Task: estimate the HSE06 result for Cs2CoF6 (Fm-3m).
Answer: calculated band gap 3.80 eV

Task: estimate the r2SCAN0 result for CaCs$_{2}$Cl$_{4}$ (I4/mmm).
Answer: calculated band gap 7.51 eV

Task: estimate the HSE06 result for BeBaSi$_{2}$Te$_{6}$ (P1).
Answer: calculated band gap 1.70 eV

Task: estimate the HSE06 result for Cs2HgSn (Cmcm).
Answer: calculated band gap 0.70 eV

Task: estimate the r2SCAN result for lithium tungstate(IV).
Answer: calculated band gap 4.20 eV
Measurements on Li2WO4 (R-3) find an optical gap of 4.1 eV (direct-transition Tauc fit, Kubelka-Munk Tauc plot).

Q: What does HSE06 give for AlSbOF$_{6}$ (C2/m)?
A: The calculated band gap is 5.12 eV.

Q: What does HSE06 give for CsInF3 (Fm-3m)?
A: The calculated band gap is 4.00 eV.

Q: What does r2SCAN give for Al$_{2}$NiCo$_{2}$Fe (P-3m1)?
A: The calculated band gap is 0.00 eV.

Q: What does HSE06 give for ErHoN$_{2}$ (R-3m) (remark: 4f levels left out)?
A: The calculated band gap is 0.91 eV.

Q: What does HSE06 give for BeCO$_{3}$·H$_{2}$O (Cc)?
A: The calculated band gap is 7.69 eV.

Q: What does r2SCAN give for RbPbF3 (Pnma)?
A: The calculated band gap is 4.62 eV.

Task: estimate the rev-vdW-DF2 result for TaTeSe (Cm).
Answer: calculated band gap 0.00 eV

Q: What does PBE give for Ca$_{2}$N$_{3}$ (R-3m)?
A: The calculated band gap is 0.00 eV.

Task: estimate the HSE06 result for NbTaO$_{4}$I$_{2}$ (Pm).
Answer: calculated band gap 1.39 eV

Q: What does r2SCAN+rVV10 give for ordered PdI₂.₅Br₀.₅ (No. 2)?
A: The calculated band gap is 0.00 eV.

Q: What does r2SCAN give for BePt$_{5}$Ni (P4/mmm)?
A: The calculated band gap is 0.00 eV.

Q: What does r2SCAN+rVV10 give for BeP$_{2}$O$_{6}$ (beryllium metaphosphate) (Fdd2)?
A: The calculated band gap is 6.76 eV.

Q: What does r2SCAN give for stannite copper cobalt tin sulfide?
A: The calculated band gap is 0.70 eV.

Task: estimate the HSE06 result for BaLi$_{4}$P$_{2}$ (R-3m).
Answer: calculated band gap 1.35 eV

Task: estimate the HSE06 result for SrZrB$_{2}$O$_{6}$ (R-3).
Answer: calculated band gap 6.52 eV

Q: What does GW (G₀W₀@HSE06) give for K$_{9}$C$_{4}$N$_{11}$ (P-1) (start: HSE06)?
A: The calculated band gap is 5.77 eV.

Task: estimate the HSE06 result for SnPbF$_{8}$ (Cmmm).
Answer: calculated band gap 3.93 eV

Q: What does GW (G₀W₀@HSE06) give for VCs$_{2}$AsO$_{5}$ (Pma2)?
A: The calculated band gap is 4.49 eV.

Task: estimate the HSE06 result for TlCs$_{2}$F$_{5}$ (C2/m).
Answer: calculated band gap 5.27 eV